Calculated properties

La2O2Se in I4/mmm, +0.5% biaxial strain in the (001) plane
functional: DFT (r2SCAN)
remark: without LO-TO splitting
highest optical phonon frequency at Γ: 442 cm^-1

Bi<sub>3</sub>Sb<sub>3</sub>WO<sub>12</sub> in R3, #146
functional: MS0
direction-averaged hole mass m<sub>h</sub> (harmonic mean): 1.158 mₑ
mixing enthalpy with respect to R-3 Bi<sub>6</sub>WO<sub>12</sub> and R-3 Sb<sub>6</sub>WO<sub>12</sub>: 10.52 meV per atom